compound, space group, case, theory, remark, result
Th3Al2, "P4/mbm, no. 127", +3% biaxial strain in the (001) plane, r2SCAN, doubtful, longest distance from Th to its first shell of neighbours 3.713 Å
Th3B2C3, "P2/m, no. 10", +1% uniaxial strain along [001], r2SCAN, -, longest distance from Th to its first shell of neighbours 3.080 Å; mean transverse strain -0.187 %